DFT results

| Crystal | Symmetry | Case | Theory | Remark | ΔE_f(q = 0) with the Fermi energy at the VBM [eV] | ΔE_f(q = -1) with the Fermi energy at the VBM [eV] | ΔE_f(q = -2) with the Fermi energy at the VBM [eV] |
|---|---|---|---|---|---|---|---|
| Hg2GeSiAs4 | #82 | v_As, in the growth that favours it most | r²SCAN+rVV10 with HSE06 band edges | further charges may be stable | 1.48 | 1.56 | 2.32 |